Calculated properties

compound, system, theory, sphere-integrated magnetic moment on the Al after 91.17 fs [Bohr magnetons]
AlN(10-10) terminated by one F per surface Al atom and one H per surface N atom, "recoil ejection of Al from the surface, 23.61 eV primary knock-on atom Al, 2.45 Å deeper than the outermost atom, 4 Al–N bonds to the slab, directed along the normal toward vacuum, 0.93 nm² cell, 0 K, one simulation", r2SCAN molecular dynamics, 0.07